Computed values

Calculations on Sr<sub>4</sub>RhAg [C2/c] with r2SCAN+D3(BJ)-ATM yield a heat of formation of -0.20 eV/atom. With r²SCAN, we obtain for the (1 1 0) face of Co<sub>2</sub>Ni [I4/mmm] (5.2 Å slab) a workfunction of 4.56 eV. Calculations on the point defect Zn<sub>Pd</sub> in Rh<sub>7</sub>Pd [Fm-3m] (1/4 substitution) with r²SCAN yield a density of electronic states g(E) within roughly 0.4 eV on either side of the Fermi level of 1.406 states/eV per atom. With r2SCAN+SOC, we obtain for the point defect Ga<sub>P</sub><sup>0</sup> (site 2 of 2) in InGa<sub>7</sub>P<sub>2</sub>As<sub>6</sub> [P1] (32-atom cell, μ<sub>i</sub> = μ<sub>i</sub>(pure element)) (remark: doubtful: it includes the strain energy of another functional's geometry) a defect formation enthalpy ΔH<sub>f</sub> of 2.20 eV. Calculations on the point defect Pb<sub>Tl</sub> in Sr<sub>2</sub>TlSbO<sub>6</sub> [R-3] (1/4 substitution) with GAM (remark: doubtful) yield a theoretical width of the largest electronic gap close to E<sub>F</sub> of 0.911 eV. Calculations on the point defect Nb<sub>Ta</sub><sup>0</sup> in TaNbSn [I4mm] (27-atom cell, μ<sub>i</sub> = μ<sub>i</sub>(pure element)) with AM05 (remark: doubtful: it includes the strain energy of another functional's geometry) yield a defect formation enthalpy ΔH<sub>f</sub> of -0.22 eV. With r2SCAN+SOC, we obtain for the point defect Si<sub>In</sub> in Mg<sub>2</sub>Ni<sub>3</sub>In<sub>3</sub> [P6<sub>3</sub>/mcm] (1/12 substitution) a density of electronic states g(E) within roughly 0.4 eV on either side of the Fermi level of 0.370 states/eV per atom. Calculations on Sr<sub>2</sub>Ca<sub>2</sub>Mg<sub>2</sub>P<sub>2</sub>BiSb [Cm] with HSE06 yield a cell volume per atom of 29.0 Å³ per atom. With PBEsol, we obtain for the point defect V<sub>Si</sub><sup>0</sup> (site 3 of 3) in ScNiSi<sub>3</sub> [Cmmm] (calculated in a cell of 50 atoms) a density of electronic states g(E) within roughly 0.4 eV on either side of the Fermi level of 0.306 states/eV per atom. Calculations on the point defect V<sub>Y</sub><sup>0</sup> in Mg<sub>3</sub>Y<sub>3</sub>Ir<sub>2</sub>Zn [P31m] (calculated in a cell of 27 atoms) with r2SCAN+SOC yield a density of electronic states g(E) within roughly 0.4 eV on either side of the Fermi level of 0.589 states/eV per atom. Calculations on the point defect Hg<sub>Zn</sub> (site 1 of 3) in Mg<sub>2</sub>Zn<sub>5</sub>O<sub>7</sub> [Imm2] (1/10 substitution) with PBEsol yield a theoretical width of the largest electronic gap close to E<sub>F</sub> of 0.644 eV and a theoretical energy gap between occupied and unoccupied states of 0.644 eV. With r²SCAN, we obtain for MnFe7 [I4/mmm] (remark: doubtful) a cell volume per atom of 12.2 Å³ per atom. With r2SCAN+D3(BJ), we obtain for a sheet of Hf2TiS5Se [Cm] (1 layer) an electron affinity (EA) of 5.52 eV. Calculations on the point defect Ag<sub>i</sub><sup>0</sup> in Ba<sub>2</sub>Ag<sub>4</sub>BiAs<sub>3</sub> [P-4m2] (30-atom cell, μ<sub>i</sub> = μ<sub>i</sub>(pure element)) with r2SCAN+SOC (remark: doubtful: it includes the strain energy of another functional's geometry) yield a defect formation enthalpy ΔH<sub>f</sub> of 1.27 eV. Calculations on the point defect P<sub>Si</sub> in GeSiC [I-4m2] (1/10 substitution) with r2SCAN+SOC (remark: doubtful: it includes the strain energy of another functional's geometry) yield a substitutional energy of 1.09 eV. With sX-LDA, we obtain for ZrW<sub>2</sub>Mo<sub>3</sub>N<sub>6</sub> [P312] a theoretical bandgap energy of 0.00 eV. With mTASK, we obtain for the (110) surface of β-PbO2 [P42/mnm] (14.1 Å film) an electron affinity (EA) of 7.17 eV. Calculations on the point defect Sn<sub>Mg</sub> in Ba<sub>2</sub>MgRuO<sub>6</sub> [Fm-3m] (1/4 substitution) with PBEsol+DMFT (remark: not the ground state) yield a maximum PM-phase persistent d-shell moment of 1.869 μ_B and a maximum equal-time d-shell moment of 2.343 μ_B. Calculations on SnAu<sub>2</sub>SbBi<sub>2</sub> [Cm] with MACE-MPA-0 (machine-learned potential) yield an isotropic shear modulus μ (Hill approximation) of 4.52 GPa, an E<sub>VRH</sub> of 13.18 GPa, an isotropic Poisson ratio (VRH) of 0.457, a longitudinal sound velocity v<sub>l</sub> (polycrystalline) of 2.341 km s⁻¹, a polycrystalline transverse sound velocity of 0.661 km s⁻¹ and an elastic-constant Debye temperature T<sub>D</sub> of 73.79 K. Calculations on Mg<sub>2</sub>AlIn<sub>3</sub>Te<sub>8</sub> [C2] with r²SCAN yield a cell volume per atom of 35.3 Å³ per atom. With PBEsol, we obtain for In<sub>2</sub>Al<sub>2</sub>GaP<sub>3</sub>S<sub>3</sub> [Pmm2] (remark: doubtful) an ε(0) of 13.8. Calculations on a neutral Cu-on-Mg antisite in MgLaCuZn [F-43m] (32-atom cell) with r²SCAN yield a density of electronic states g(E) within roughly 0.4 eV on either side of the Fermi level of 0.546 states/eV per atom. Calculations on BiNO<sub>4</sub> [Aem2] with rVV10 yield a theoretical width of the largest electronic gap close to E<sub>F</sub> of 2.640 eV and a theoretical energy gap between occupied and unoccupied states of 2.640 eV. Calculations on the (0 1 0) face of La<sub>2</sub>In [Pnma] (11.1 Å slab) with PBEsol yield a workfunction of 3.18 eV. Calculations on the (1 0 0) face of La<sub>2</sub>Ni<sub>4</sub>P<sub>3</sub> [I-4m2] (5.9 Å slab) with r²SCAN yield an average nearest-neighbour interatomic distance of 2.397 angstrom, a height difference between the highest and lowest nuclei in the film of 4.197 angstrom and a separation of the closest pair of atoms of 2.173 angstrom. With PET-OMAD-S (machine-learned potential), we obtain for Pd3B2 [R-3c] a C<sub>44</sub> of 95.37 GPa, a highest Γ-point phonon frequency of the simulation cell of 586.8 1/cm, an isotropic Poisson ratio (VRH) of 0.357, a longitudinal sound velocity v<sub>l</sub> (polycrystalline) of 5.568 km s⁻¹, a polycrystalline transverse sound velocity of 2.622 km s⁻¹ and an elastic-constant Debye temperature T<sub>D</sub> of 387.9 K. Calculations on WAl<sub>5</sub> [P6<sub>3</sub>22] with r2SCAN+SOC yield a density of electronic states g(E) within roughly 0.4 eV on either side of the Fermi level of 0.191 states/eV per atom. Calculations on Ti<sub>6</sub>CN<sub>3</sub> [P2<sub>1</sub>/m] with LDA yield a theoretical bandgap energy of 0.00 eV. Calculations on the (1 0 0) face of IrB [P4/nmm] (17.1 Å slab) with r²SCAN yield a specific surface energy of 2.39 J/m^2. With r2SCAN+SOC, we obtain for the point defect Si<sub>Ga</sub> (site 1 of 3) in Ca<sub>3</sub>Ga<sub>5</sub> [P2<sub>1</sub>/m] (1/20 substitution) a density of electronic states g(E) within roughly 0.4 eV on either side of the Fermi level of 0.265 states/eV per atom. Calculations on ω-WB<sub>2</sub> with PBEsol+SOC yield a density of electronic states g(E) within roughly 0.4 eV on either side of the Fermi level of 0.269 states/eV per atom. With HSE12, we obtain for the (1 1 0) face of WTiO<sub>4</sub> [I4<sub>1</sub>md] (4.7 Å slab) (remark: doubtful) a theoretical min. direct gap of 1.075 eV.